Within DFT-LDA, In4PAs2Sb (P-42m) is found to have a lowest zone-centre optic mode frequency (negative when imaginary) of 47.60 cm^-1. Sc2InAlN4 (R-3m) (+0.75% biaxial strain in the (0001) plane) was studied in DFT-LDA, where its computed smallest valence-to-conduction band gap at the same k-point equals 2.016 eV. Within DFT (r2SCAN), rutile GeO2 (P42/mnm) (+4.5% shear strain between [001] and [110]) is found to have a lowest zone-centre optic mode frequency (negative when imaginary) of 165.3 cm^-1. Cd8Al (I4/mmm) was studied in r²SCAN+rVV10, where its computed energy gap equals 0.0 eV. Au2In (Cmcm) was studied in hybrid DFT (HSE06), where its atomic volume equals 20 A^3/atom. ZnGaAlSe3Te (P1) was studied in evGW@r²SCAN, where its computed energy gap equals 3.2 eV. Na3ClF2 (P-3m1) was studied in DFT (r2SCAN), where its atomic volume equals 15 A^3/atom. Within DFT (PBEsol), ZnGeP2 (P-4m2) (+2% isotropic strain within the (001) plane) is found to have an elastic strain energy of 5.714 meV per atom and an average in-plane normal stress (+ tensile, − compressive) of 2.484 GPa. Within DFT (PBEsol), LuNi4Sn (Cmmm) is found to have a formation energy of -0.4 eV per atom. Ba3GeO5 (P-43m) was studied in hybrid DFT (HSE06), where its computed smallest valence-to-conduction band gap at the same k-point equals 3.877 eV. KAuSeS (Pmc2_1) was studied in SevenNet-0 (machine-learned potential), where its Voigt–Reuss–Hill shear modulus equals 6.05 GPa, its isotropic Young's modulus in the Voigt–Reuss–Hill (VRH) scheme equals 15.99 GPa, its maximum zone-centre vibrational frequency of the computational cell equals 264.7 cm^-1, its energy of mixing ΔE_mix (reference states: KAuSe2 and KAuS2, both in space group P4/mbm) equals -2.425 meV per atom, its Voigt-Reuss-Hill Poisson ratio ν_VRH equals 0.321 and its longitudinal sound speed in the polycrystalline material equals 2.092 km/s. Within MACE-MPA-0 (machine-learned potential), W2GaC (P6_3/mmc) is found to have a lowest zone-centre optic mode frequency (negative when imaginary) of 52.45 cm^-1. Within hybrid DFT (HSE06), Sr2PtPd3 (R-3m) is found to have a formation energy of -0.8 eV per atom. Measurements on Ga0.8In0.2As (alloy, F-43m) find a band gap of 1.13 eV (film, 300 K, direct; epitaxial single crystal on (100) GaAs, n = 1e17-1e18 cm-3, electroreflectance). InGa4As5 (Imm2) was studied in DFT (PBEsol) (remark: doubtful: the gap is so narrow that the bands may be crossed or inverted), where its computed smallest valence-to-conduction band gap at the same k-point equals 0.129 eV. L21 TaNi2Al was studied in hybrid DFT (HSE06), where its density of states N(E) averaged over approximately EF ± 0.2 eV equals 0.363 states/eV per atom and its Fermi-surface average of vF equals 5.317 10⁵ m/s. Within DFT (PBEsol), CuPtF6 (R-3) (remark: without LO-TO splitting) is found to have a highest optical phonon frequency at Γ of 557 cm^-1. Within PBEsol0, LiTeO3F (C2/m) is found to have a computed smallest valence-to-conduction band gap at the same k-point of 5.035 eV. Within RS-DDH, NiRe2O8 (P-3m1) (+2% isotropic strain within the (0001) plane) is found to have a net magnetization of 0.2 μB per atom. Within SCAN, LaMg6Al2 (P4/mmm) is found to have a formation energy of -0.2 eV per atom. Within DFT (PBEsol), Sr4Ag2N (I4/mmm) is found to have a c33 of 55.63 GPa, a c44 of 9.41 GPa, a Voigt-Reuss-Hill Poisson ratio ν_VRH of 0.303, a longitudinal sound speed in the polycrystalline material of 3.417 km/s, a polycrystalline transverse sound velocity of 1.816 km/s and an elastic-constant Debye temperature TD of 195.1 K. Within DFT (PBEsol), KNaLi2Be4P4 (C2/m) is found to have a static dielectric constant of 15. Within r²SCAN0, NaAuO2 (C2/m) is found to have a computed smallest valence-to-conduction band gap at the same k-point of 4.413 eV. Within MACE-MPA-0 (machine-learned potential), Ag2Ni5 (I4/mmm) is found to have a bulk modulus B0 of 150 GPa. Within DFT (PBEsol), La2PdTe (R-3m) is found to have a bulk modulus B0 of 60 GPa. Within DFT (r2SCAN), Ta4Ru3 (P6/mmm) is found to have a density of states N(E) averaged over approximately EF ± 0.2 eV of 1.399 states/eV per atom. RbKAgP (P2_1/m) was studied in N12, where its formation energy equals -0.2 eV per atom. Within HSE06+D3(BJ), SbS2 (C2/m) (-1% biaxial strain in the (001) plane) is found to have a computed smallest valence-to-conduction band gap at the same k-point of 1.002 eV, an elastic strain energy of 1.516 meV per atom and an average in-plane normal stress (+ tensile, − compressive) of -1.144 GPa. Within r²SCAN+rVV10, SnZnSeTe (Pmn2_1) is found to have a Voigt–Reuss–Hill shear modulus of 11.39 GPa, an isotropic Young's modulus in the Voigt–Reuss–Hill (VRH) scheme of 28.25 GPa and a Voigt-Reuss-Hill Poisson ratio ν_VRH of 0.241. Within hybrid DFT (HSE06), Heusler Co2MnGa (+1% isotropic strain within the (111) plane) (remark: doubtful) is found to have an elastic strain energy of 2.129 meV per atom and an average in-plane normal stress (+ tensile, − compressive) of 2.671 GPa. Within N12, TaVIn (Imma) is found to have an atomic volume of 17 A^3/atom. Within mBEEF, NbRuIrMo (Pmmm) is found to have an atomic volume of 15 A^3/atom. BiSbV2O8 (P2) was studied in DFT (PBEsol), where its Voigt–Reuss–Hill shear modulus equals 17.49 GPa, its isotropic Young's modulus in the Voigt–Reuss–Hill (VRH) scheme equals 39.14 GPa, its maximum zone-centre vibrational frequency of the computational cell equals 881.9 cm^-1, its energy of mixing ΔE_mix (reference states: BiVO4 and SbVO4, both in space group C2) equals 5.412 meV per atom, its longitudinal sound speed in the polycrystalline material equals 2.858 km/s and its polycrystalline transverse sound velocity equals 1.880 km/s.